Calculated properties

According to LAK on r2SCAN geometries, a Ga atom (neighbours O at 1.87, 1.87 and 1.95 Å; H at 1.57 Å; nearest metal Ga at 3.01 Å; 1.57 Å from the defect) at an O vacancy holding two H (charge +2; as one H on metal and a hydroxyl; the missing O was bonded to 2 Ga and 1 Zn; nearest metals Ga at 1.8 Å, Ga at 2.1 Å, Zn at 2.5 Å, Ga at 2.9 Å and Ga at 3.1 Å) in a-GaZnO (Ga:Zn = 5:1) (remark: such values missed their lab check; a learned potential made the glass) has a ⁷¹Ga quadrupole coupling constant (C_Q) of -21.3 MHz and a quadrupolar asymmetry parameter ηQ of 0.72.
At the HSE06 level, Mn on Hf's site in HfSiO4 in I41/amd (charge -1, spin 2, about C2v symmetry, nucleus: Si with 4 O at 1.63 to 1.64 Å, 3.62 Å from the atom with the most spin, mean of 2 alike) shows an atomic spin population (Voronoi partitioning) of 0.003 electrons, a s contribution to the site's PAW-sphere spin magnetisation of 0.001 electrons, a site-projected net spin of p character (PAW sphere) of 0.001 electrons and an atomic d spin population ρd (PAW sphere) of 0.001 electrons.
At the TASK level, C on Si's site near the interface of SiO2 on the polar faces of 4H-SiC (model 3) (0.8 Å into the 4H-SiC from interface 1, the Si face, (0001), of 4H-SiC against SiO2, at a site bonded to 3 C + 1 O) (remark: one site in one model; its rebonding leaves an atom further out short of a bond; the same calculation in HSE06 missed its lab check) shows a U_eff = E(q+1) + E(q−1) − 2E(q) at q = +1 of 0.06 eV.
At the binary-encounter-Bethe (BEB) theory on G0W0 levels//ωB97X-D3(BJ) level, gaseous AlBr3 (name: aluminium tribromide) (remark: not checked against measurements) shows an ionization rate constant Kiz for Maxwellian electrons at Te = 2 eV of 3.9e-16 m³/s, an ionization rate constant Kiz for Maxwellian electrons at Te = 3 eV of 3.6e-15 m³/s, an ionization rate constant Kiz for Maxwellian electrons at Te = 5 eV of 2.4e-14 m³/s and an ionization rate constant Kiz for Maxwellian electrons at Te = 10 eV of 1.2e-13 m³/s.
At the harmonic transition-state theory on RPBE//rev-vdW-DF2 level, the reaction Al(CH3CH(CH2)CH3)3* → Al(CH3CH(CH2)CH3)2* + CH3CH(CH2)CH3* on Al/Ni-terminated NiAl(110) precovered with 3.0 (EtCp) per nm² (1.64 nm² cell) (remark: only an estimate, as no saddle converged; may be too fast, as any rise to the separated fragments isn't counted) shows a base-10 logarithm of the reaction probability per incident gas molecule at 300 °C, if not blocked by the layer of -45.7.
At the HSE06 on r2SCAN+rVV10 geometries level, monoclinic HfO2, space group P21/c, doped with lutetium (6.25% of cation sites) and containing 1.56% compensating oxygen vacancies (polar-phase (001) in-plane lattice, ε∥ = -2%, this phase in its lowest-energy epitaxial orientation, single quasirandom Hf30Lu2O63 supercell) (remark: not checked against measurements) shows a highest occupied electronic level measured from that of the polar Pca2_1 film, with energies lined up at the anions of -0.13 eV and a CBM relative to the polar Pca21 film's CBM, anion-aligned of 0.13 eV.
According to ωB97M-V//ωB97X-D3(BJ), the gas-phase dissociation SiMe2(SMe)⁺ → SiMe2 + SMe⁺ (rearranged) (remark: not checked against measurements) has a reaction energy for dissociation at 0 K of 4.51 eV.
At the r2SCAN level, a Ga atom (bonded to 5 O; to 4 O without the defect; 2.63 Å from the defect) at an O vacancy holding two H (charge +2; as one H on metal and a hydroxyl; the missing O was bonded to 3 In and 1 Ga; nearest metals In at 2.1 Å, In at 2.2 Å, Ga at 2.4 Å, In at 2.4 Å and Ga at 3.7 Å) in amorphous multicomponent oxide with In, Ga and Zn cations in a mole ratio of 3:2:1 (remark: such values missed their lab check; a learned potential made the glass; the sign means little, as η is near 1) shows a ⁷¹Ga quadrupole coupling constant (C_Q) of 9.5 MHz and a quadrupolar asymmetry parameter ηQ of 0.93.
According to DD-r2SCAN, the W_Hf-Vac_O complex in m-hafnium dioxide (on O bonded to 3 Hf at 2.08 Å on average, magnetization 1 μB per cell at charge +3 and 2 μB per cell at charge +2) (remark: the spin is unsure; the pair isn't bound at some charges; the host also self-traps holes; such values missed their lab check) has a photoluminescence linewidth at 0 K for recombination of a valence-band hole with the defect in charge state +2 of 0.55 eV.
According to r2SCAN on HSE06 geometries, the Hf_Y-O_i complex in bixbyite yttrium(III) oxide (charge 0, spin 1/2, on the Y site with 6 O at a mean 2.28 Å, about C1 symmetry, nucleus: Y with 7 O at 2.23 to 2.52 Å, 2.52 Å from the atom with the most spin) (remark: this charge is never the stable one; the isotropic part lacks core polarization) has a ⁸⁹Y Fermi contact coupling a_iso of 0.32 MHz and an A_dip(⁸⁹Y) (A∥ = A_iso + 2A_dip) of -1.42 MHz.
According to rev-vdW-DF2//r2SCAN+rVV10, a neutral S atom on Si's site in Cl-passivated Si(110) (periodic surface cell, 1.25 nm²) (remark: r2SCAN+rVV10 missed its lab check; includes a rearrangement of the surface; includes the strain of a crowded layer; the dopant has lost some of that site's bonds) has an E(layer 3) − E(layer 6) of -0.02 eV.
According to CCSD(T)//ωB97X-D3(BJ), the gas-phase proton-transfer reaction SiF4 + PH3 → PH2SiF3 + HF (remark: the same calculation in ωB97M-V missed its lab check on activation energies) has an enthalpy of activation at 298 K (singlet pathway, from separated reactants) of 254.4 kJ/mol.
According to HSE06, the Y_Al-Y_Al complex in α-aluminium oxide in R-3c, No. 167 (charge +1, spin 1/2, about C1 symmetry, nucleus: Y with 9 O at 2.03 to 2.88 Å, part of the defect, 2.51 Å from the atom with the most spin) (remark: the isotropic part lacks core polarization) has a ⁸⁹Y Fermi contact coupling a_iso of 7.47 MHz and an A_dip(⁸⁹Y) (A∥ = A_iso + 2A_dip) of -0.93 MHz.
According to RPBE//rev-vdW-DF2, the reaction Co(iPr-amd)2* + H* → Co(iPr-amd)* + HiPr-amd* on Co/Si-terminated CoSi(100) precovered with 10.2 H per nm² (1.56 nm² cell, HiPr-amd: N,N'-diisopropylacetamidine, iPr-amd: N,N'-diisopropylacetamidinate) (remark: the barrier may be far too high, as the path may not begin at the reactant's lowest pose; close to its periodic image, so may depend on the cell's size; the clean surface was searched harder than the layer; the clean surface's cell may differ in width; it binds differently on the clean surface) has a ΔETS relative to the clean surface (gas-phase reference for both) of 3.05 eV.
According to G0W0@ωB97X-D3(BJ)//ωB97X-D3(BJ), gaseous Y(NH2)2 (name: diamidoyttrium) (remark: not checked against measurements) has a binding energy of occupied level 1 counted down from the HOMO, degenerate levels counted once of 5.6 eV, a binding energy of occupied level 2 counted down from the HOMO, degenerate levels counted once of 9.2 eV, a binding energy of occupied level 3 counted down from the HOMO, degenerate levels counted once of 9.3 eV, a binding energy of occupied level 4 counted down from the HOMO, degenerate levels counted once of 11.9 eV, a binding energy of occupied level 5 counted down from the HOMO, degenerate levels counted once of 12.3 eV and a binding energy of occupied level 6 counted down from the HOMO, degenerate levels counted once of 15.5 eV.
At the level of a mean-field microkinetic model on RPBE//rev-vdW-DF2 (worse than guessing on published processes), thermal ALD, film: Mo5Si3, starting surface: Mo5Si3(110), Si-terminated, pulse sequence: Mo(CO)6, SiHCl3, H2 (doses: 10 Pa for 2 s then 100 Pa for 10 s then 100 Pa for 10 s, with 5 s purges) (remark: this model missed its lab check; growth from the precursor alone may be false; the model has no sink for the precursor's carbon, so any that stays limits growth; some by-products' volatility is assumed; no growth of Mo5Si3; that may be false, as this functional puts deposition too far uphill) shows a net growth per cycle of molybdenum at a deposition temperature of 400 °C of 0.00 atoms/nm² and a net growth per cycle of silicon at a deposition temperature of 400 °C of 0.071 atoms/nm².
According to harmonic transition-state theory on RPBE//rev-vdW-DF2, Cu(C2H5)* → Cu(C2H4)* + H*, Al/Cu-terminated η2-CuAl(001), axes b < c < a (remark: the barrier may be too low, as DFT didn't follow the whole path) has a 200 °C forward rate constant, log10(k/s⁻¹) of 4.2, a 300 °C forward rate constant, log10(k/s⁻¹) of 5.8, a 400 °C forward rate constant, log10(k/s⁻¹) of 6.9 and a log10 of the site-normalized backward rate constant in s⁻¹ at unit coverages, 300 °C of 9.5.
According to HSE06, the Ga_Zr-Ga_Zr complex in monoclinic zirconium oxide in P21/c, No. 14 (charge -1, spin 1/2, about C1 symmetry, nucleus: Ga with 4 O at 1.91 to 1.94 Å, part of the defect, 2.61 Å from the atom with the most spin) (remark: this charge is never the stable one) has a ⁶⁹Ga quadrupole coupling constant of 32.9 MHz, an electric field gradient asymmetry parameter of 0.34, an atomic spin population (Voronoi partitioning) of -0.005 electrons, a s contribution to the site's PAW-sphere spin magnetisation of -0.003 electrons and a site-projected net spin of p character (PAW sphere) of -0.005 electrons.
According to rev-vdW-DF2, the reaction ZrCp2Cl2* + Si* → ZrCp2Cl* + SiCl* on Si-terminated ZrSi2(021) (axes c < a < b) (remark: the barrier may be far too high, as the path may not begin at the reactant's lowest pose) has a length of the breaking Zr-Cl bond in the transition state of 3.06 Å, a Cl···Si distance in the TS geometry (bond making) of 2.27 Å, a rigid-slab imaginary frequency at the first-order saddle point, given as a positive number of 87 cm⁻¹, a net atomic Bader charges summed over the adsorbate in the transition state of -0.22 e and a zero-point energy correction to the forward activation energy of 0.00 eV.
According to HISS, a missing oxygen atom with 2 added fluorine atoms near the GaN(0001)/HfO2 interface (a-HfO2/GaN(0001) Ga-face, interface 1, 0.8 Å into the a-HfO2) (remark: one site in one model; shallow levels aren't counted; includes a wider rearrangement of the stack) has a stable charge state across the GaN band gap of 0.00 e.
According to r2SCAN, an O atom (bonded to 1 Ga and 2 Zn; 3.97 Å from the defect) at an O vacancy holding two H (charge 0; as two H on metals; the missing O was bonded to 1 Ga and 2 Zn; nearest metals Ga at 1.8 Å, Zn at 2.0 Å, Zn at 2.1 Å, Zn at 2.8 Å and Zn at 3.7 Å) in a-GaZnO (Ga:Zn = 1:1) (remark: not checked against measurements; a learned potential made the glass; with the core hole its sign may differ) has an O 1s binding energy shift without final-state effects, relative to the O average in the defect-free film of -0.06 eV and an initial-state O 1s core-level binding energy shift relative to the same atom in the defect-free structure of -0.12 eV.
According to r2SCAN on HSE06 geometries, the Cl_C-Sc_Si complex in 4H-carborundum (4H polytype, charge +1, spin 1/2, on the quasi-cubic site of C and the quasi-cubic site of Si, about Cs symmetry, nucleus: C with 4 Si at 1.87 to 1.89 Å, 3.1 Å from the atom with the most spin) (remark: in a test radical the isotropic part was over 25% off the all-electron value) has a ¹³C isotropic hyperfine parameter a_iso of 33.2 MHz and a dipolar ¹³C hyperfine coupling constant T (A∥ = a_iso + 2T) of 1.63 MHz.
At the ωB97M-V/SMD//B3LYP-D4 level, HF2⁻-mediated Si–O bond scission in the SiO2 model cluster SiF3-OSi(OH)F2 in water (3 additional explicit water molecules, 1 M etchant, associative mechanism) (remark: this method missed its lab check; the change with temperature is unreliable) shows an effective activation Gibbs energy at 80 °C (maximum rise above the lowest preceding minimum, reactants and off-path minima included) of 25.4 kJ/mol.
At the optB86b-vdW on r2SCAN geometries level, Pd diffusion by exchange with a vacancy in titanium silicocarbide in P63/mmc, No. 194 (Si-site substitutional–vacancy pair, vacancy also on the Si site) (remark: not checked against measurements; activation energies built on it missed their lab check) shows an Em in the (001) plane of 0.71 eV and a highest saddle-point energy for solute jumps, relative to the most stable solute–vacancy pair of 0.19 eV.